At the ωB97M-V/SMD//B3LYP-D4 with no outer waters level, [WO(OH)2(H2O)3]²⁺ dissolved in water (geometry: distorted octahedral, multiplicity: 1) shows a WBI for the terminal W–oxo bond of 1.96, a W–OH Wiberg bond index (min) of 1.05, a greatest Wiberg bond index from W to a hydroxido ligand of 1.06, a smallest WBI between W and a coordinated water molecule of 0.27 and a maximum tungsten–water bond order (Wiberg) of 0.40. According to ωB97M-V/SMD//B3LYP-D4 with no outer waters, aqueous [WO(OH)4(H2O)]⁻ (distorted octahedral, doublet) has a WBI for the terminal W–oxo bond of 1.66, a W–OH Wiberg bond index (min) of 0.64, a greatest Wiberg bond index from W to a hydroxido ligand of 0.65 and a WBI for the W–O<sub>water</sub> bond of 0.10.